crystal  symmetry  theory  result
CrTiF6  I4/mmm  r2SCAN+U  hole effective mass in the ab plane 6.4 m₀; m$_{h}$* (∥ c) 0.78 m₀
monoclinic Ca$_{5}$PbS$_{6}$  C2/m, monoclinic  DFT (r2SCAN)  hole eff. mass (12° from [101]) 1.8 m₀; m*$_{h}$,b 3.2 m₀; hole eff. mass (12° from [10$\bar{1}$]) 6.1 m₀
monoclinic In$_{2}$S$_{5}$  Cc, monoclinic  r2SCAN+rVV10  hole effective mass m$_{h}$* at 10° from the (001) normal 1.7 m₀; effective hole mass along a direction 10° from the a axis 2.1 m₀; m*$_{h}$,b 2.6 m₀
triclinic C$_{22}$H$_{13}$IO$_{2}$  P$\bar{1}$, triclinic  r2SCAN+rVV10  effective hole mass along a direction 6° from the a axis 12 m₀